Computed values

Formula & Symmetry & Method & Result \\
\hline
SrPd2In2 & Pnma & r²SCAN & Fermi-level DOS projected onto Sr 4d orbitals (per eV per Sr atom) 0.39; Fermi-level DOS projected onto Pd 4d orbitals (per eV per Pd atom) 0.20; Fermi-level DOS projected onto In 5s orbitals (per eV per In atom) 0.072; Fermi-level DOS projected onto In 5p orbitals (per eV per In atom) 0.61 \\
monoclinic Si$_4$Ta$_3$Y$_2$ & No. 14 & r²SCAN & Fermi-level DOS projected onto Y 4d orbitals (per eV per Y atom) 0.48; Fermi-level DOS projected onto Ta 5d orbitals (per eV per Ta atom) 0.69; Fermi-level DOS projected onto Si 3p orbitals (per eV per Si atom) 0.11 \\
monoclinic BPtRh$_3$ & No. 12 & r²SCAN & Fermi-level DOS projected onto Rh 4d orbitals (per eV per Rh atom) 1.09; Fermi-level DOS projected onto Pt 5d orbitals (per eV per Pt atom) 0.95; Fermi-level DOS projected onto B 2p orbitals (per eV per B atom) 0.080 \\
tetragonal Ir$_2$LaZn$_2$ & No. 123 & r²SCAN & Fermi-level DOS projected onto La 5d orbitals (per eV per La atom) 0.40; Fermi-level DOS projected onto La 4f orbitals (per eV per La atom) 0.043; Fermi-level DOS projected onto Ir 5d orbitals (per eV per Ir atom) 0.57; Fermi-level DOS projected onto Zn 3d orbitals (per eV per Zn atom) 0.017 \\